Formula, Case, Method, Remark, Result
H-passivated Si(100)-2×1 with each dimer atom bonded to one H, "ethanol adsorbed, 1.18 nm² cell", r²SCAN+rVV10, -, "μ_cell(after adsorption) − μ_cell(before adsorption), positive for the positive end outward 0.25 e Å; vibrational zero-point term in the adsorption energy 0.02 eV; harmonic adsorption entropy at 250 °C and 1 bar -136 J/(mol K)"
clean Mo(110), "trichloro(cyclopentadienyl)hafnium adsorbed, 1.12 nm² cell", r²SCAN+rVV10, the adsorbed molecule has a nearly broken bond, "μ_cell(after adsorption) − μ_cell(before adsorption), positive for the positive end outward 0.52 e Å; ΔΦ -0.88 eV; vibrational zero-point term in the adsorption energy -0.01 eV; harmonic adsorption entropy at 250 °C and 1 bar -204 J/(mol K)"
clean Cu(110), "H2 adsorbed, 1.08 nm² cell", r²SCAN+rVV10, -, "μ_cell(after adsorption) − μ_cell(before adsorption), positive for the positive end outward 0.11 e Å; ΔΦ -0.21 eV; vibrational zero-point term in the adsorption energy 0.09 eV; harmonic adsorption entropy at 250 °C and 1 bar -104 J/(mol K)"
methylated amorphous SiO2 with 2.8 Si-CH3/nm² and 1.4 OH/nm² (model of SiOCH), "SiH4 adsorbed, 1.45 nm² cell", r²SCAN+rVV10, one patch of a glass that a learned potential made; the slab may have a lower form, "μ_cell(after adsorption) − μ_cell(before adsorption), positive for the positive end outward -0.05 e Å; vibrational zero-point term in the adsorption energy 0.04 eV; harmonic adsorption entropy at 250 °C and 1 bar -104 J/(mol K)"
"TiN(111), with a full layer of O in the places of the next N, and H on one O in three", "(ethylcyclopentadienyl)(pyrrolyl)ruthenium adsorbed, 0.93 nm² cell", r²SCAN+rVV10, -, "μ_cell(after adsorption) − μ_cell(before adsorption), positive for the positive end outward 0.49 e Å; ΔΦ -0.95 eV; vibrational zero-point term in the adsorption energy 0.01 eV; harmonic adsorption entropy at 250 °C and 1 bar -205 J/(mol K)"